DFT results

PBEsol gives AlSiO3 (P-31m) a total (electronic + ionic) dielectric constant of 7. r2SCAN gives CsBaCO3F (P-6m2) (remark: doubtful) a hole effective mass (harmonic mean over directions) of 4.893 m₀. r2SCAN predicts that L12 LiAu3 (remark: without LO-TO splitting) has a maximum zone-center phonon frequency (no LO-TO splitting) of 282 1/cm. evGW0@r2SCAN gives SrTiSi2O7 (Cmcm) (+0.75% uniaxial strain along [001]) a computed band-gap energy of 7.6 eV. PBEsol gives Ga2SrBa (P4/mmm) a frequency of the lowest Γ-point optical mode (negative values denote imaginary frequencies) of 67.01 1/cm. r2SCAN gives MoZrSi2 (P2_1/m) a volume of 16 Å³ per atom. HSE06 predicts that Al2ZnSc3 (P4/mmm) (+3% (110) biaxial strain, out-of-plane dimension fixed) has a N(E) within ~0.2 eV of E_F of 0.422 states/eV per atom, an energy relative to the unstrained structure of 20.66 meV/atom and an average in-plane normal stress (+ tensile, − compressive) of 5.386 GPa. PET-OMat-S (machine-learned potential) gives Mn2CaAs2 (P2_1/m) (remark: without LO-TO splitting) a maximum zone-center phonon frequency (no LO-TO splitting) of 271 1/cm. r2SCAN predicts that GeSn (P-6m2) (in the unit cell of SiSn) has a mean NN distance of 2.517 Å and a mean bond length between the Ge site and its 4 nearest neighbours of 2.558 Å. HSE12s predicts that Sn2Cu4Ti3 (P-62m) has a computed band-gap energy of 0.0 eV. HSE06 predicts that In2CuGa3O6 (C2/m) has a N(E) within ~0.4 eV of E_F of 0.161 states/eV per atom. HSE06+D3(BJ) gives AlTe (R3m) a computed band-gap energy of 1.5 eV. optB88-vdW gives AgCdScY (F-43m) a ΔH_f of -0.3 eV per atom. r2SCAN gives KTlH2F4 (I422) a hole effective mass (harmonic mean over directions) of 0.991 m₀. MS-B86bl gives Ca6SnS8 (Fm-3m) a m_e* of 0.41 m₀. PBEsol gives CsSiS3 (P-1) (+1.5% [100] uniaxial strain, lateral dimensions fixed) a total (electronic + ionic) dielectric constant of 9.